When F4InLu (#15) is calculated with HSE06, the calculated bandgap is 3.41 eV. When AlInN4Sc2 (#166) (-1.5% biaxial strain in the (0001) plane) is calculated with PET-OMAD-S (machine-learned potential), the lattice thermal conductivity at 300 K, averaged over x, y and z is 11.50 W/mK, the 300 K lattice thermal conductivity (LTC) transverse to the c axis is 14.03 W/mK, the lattice contribution to the c-axis thermal conductivity at 300 K is 6.446 W/mK and the isotopically pure lattice thermal conductivity κ_pure at 300 K, averaged over x, y and z is 11.51 W/mK.